Simulation summary

A neutral Mg vacancy (site 6 of 7) in orthorhombic Mg14SiBi in Amm2 (32-atom cell, from the pure elements) was studied in DFT (PBE) (remark: doubtful), where its formation enthalpy equals 0.20 eV.
Within PBE+D3(BJ), monoclinic Hf2VSe6 in C2/m is found to have a density of states within about 0.2 eV of the Fermi energy of 0.515 states/eV per atom, an electron spin polarization in an energy window around EF of 76.54 % and a maximum local spin moment of 1.241 μ_B.
A (010) slab of monoclinic Al2GeSiO7 in Cm (11.8 Å film) was studied in PBE0@PBE, where its IP equals 8.82 eV.
Within DFT (PBEsol), cubic Nb6AlIr in Pm-3 is found to have a density of states within about 0.4 eV of the Fermi energy of 0.899 states/eV per atom, a polycrystalline shear modulus in the Voigt-Reuss-Hill approximation of 95.18 GPa, a VRH Young's modulus of 247.1 GPa, a highest phonon frequency at q = 0 for the cell used in the calculation of 306.2 cm^-1, a formation energy referenced to the Pm-3n phases of Nb3Ir and Nb3Al of -29.77 meV atom⁻¹ and a ν_VRH of 0.298.
cubic Al4SbAs3 in P-43m was studied in PBE+D3(BJ), where its compression modulus equals 68 GPa.
Na2Li2AgCl3Br2 in Imm2 was studied in DFT (PBEsol), where its D_calc equals 3.443 g/cm3, its avg. NN distance rNN equals 2.683 Å, its lattice constant a equals 3.880 Å, its cell parameter along the b axis equals 5.563 Å, its c-axis lattice parameter equals 19.39 Å and its mean Na–neighbor distance (6 nearest neighbors) equals 2.806 Å.
Within DFT (PBEsol), a (100) slab of Cu2Sb-type MnAlGe in P4/nmm (9.6 Å film) is found to have a work function φ of 4.64 eV.
Within DFT (PBE), cubic RbKZn2F6 in Fm-3m is found to have a D_calc of 4.251 g/cm3, an avg. NN distance rNN of 2.254 Å, a lattice constant a of 8.325 Å, a mean K–neighbor distance (12 nearest neighbors) of 2.943 Å and a mean Rb–neighbor distance (12 nearest neighbors) of 2.943 Å.
Na6Cl5Br in C2/m was studied in HSE06 hybrid DFT, where its calculated widest band gap in the vicinity of the Fermi level equals 5.885 eV and its calculated energy separation between the highest filled and lowest empty states equals 5.885 eV.
In2Ga2AlAs5 in R3m was studied in DFT (PBEsol), where its lattice constant a equals 4.127 Å, its c-axis lattice parameter equals 50.70 Å, its D_calc equals 5.133 g/cm3, its avg. NN distance rNN equals 2.499 Å and its minimum nearest-neighbour distance equals 2.444 Å.
Measurements on SiO2 (quartz, P3121) find a mean surface energy of 0.78 J/m² (powder). Within Vashishta (force field), a (0001) slab of α-quartz SiO2 in P3221 (5.5 Å film) is found to have a surface energy σ of 0.36 J/m^2.
monoclinic HfTa2C3 in P2/m was studied in DFT (PBE) (remark: doubtful: it includes the strain energy of another functional's geometry), where its formation energy per atom equals -0.79 eV per atom.
Within DFT (PBEsol), a Sb dopant on a Ge site (site 1 of 12) in triclinic Ge6Si in P1 (1 in 24) is found to have a lattice constant a of 4.046 Å, a cell parameter along the b axis of 7.000 Å, a c-axis lattice parameter of 12.00 Å, an average nearest-neighbor distance at the 4-coordinate dopant site of 2.629 Å and an atomic volume change ΔΩ/Ω0 of 2.782 %.
Experiment gives CoSi2 (Fm-3m) a work function of 4.62 eV (polycrystal). A (111) slab of fluorite-type CoSi2 in Fm-3m (15.3 Å film) was studied in DFT (PBE), where its work function φ equals 5.12 eV.
The (110) surface of AuLiGa in F-43m (10.6 Å film) was studied in DFT (PBEsol), where its surface energy σ equals 0.71 J/m^2.
Within MACE-MPA-0 (machine-learned potential), orthorhombic HfZrSnGeO8 in Pmmm is found to have a formation energy per atom of -2.64 eV per atom.
Within DFT (PBEsol), cubic BaSrZnWO6 in F-43m is found to have a relative permittivity εr (electronic contribution, averaged over directions) of 4.893, a directionally averaged long-wavelength refractive index of 2.212 and an optical birefringence (extraordinary minus ordinary) of 0.000.
Within DFT (PBE), a (11-20) slab of trigonal RbLi2H3 in P-3m1 (10.0 Å film) (remark: doubtful: the cells may differ in a second way, such as a distortion that only some of them made, so their differences needn't come from the stated change) is found to have a surface energy σ of -0.33 J/m^2.
A (001) slab of B1 HfN (9.1 Å film) was studied in DFT-LDA, where its density of states within about 0.2 eV of the Fermi energy equals 0.439 states/eV per atom.
Within r2SCAN meta-GGA, a neutral Al vacancy in trigonal YPdAl in P31m (27-atom cell) is found to have a mean outward NN displacement Δr around the defect of 0.025 Å and a displacement d_max of the most displaced host atom of 0.285 Å.
Within r2SCAN meta-GGA, triclinic Cd6S5Te in P1 is found to have a lattice constant a of 4.252 Å, a cell parameter along the b axis of 8.108 Å, a c-axis lattice parameter of 10.07 Å, a D_calc of 4.947 g/cm3, an avg. NN distance rNN of 2.570 Å and a mean Te–neighbor distance (4 nearest neighbors) of 2.776 Å.
rhombohedral Ag in R-3m was studied in vdW-DF-cx, where its density of states within about 0.2 eV of the Fermi energy equals 0.278 states/eV per atom and its average vF equals 13.31 10⁵ m/s.
Within DFT (PBE), a N dopant on an O site (site 2 of 3) in rhombohedral Al2O3 in R3m (under -2% of biaxial strain in the (0001) plane, 16.7% N) is found to have a total spin moment ms of the cell of 1 μ_B and a maximum local spin moment of 0.633 μ_B.
Within PET-OMAD-S (machine-learned potential), a (110) slab of tetragonal WMo3 in P4/mmm (6.7 Å film) is found to have a surface energy σ of 3.20 J/m^2.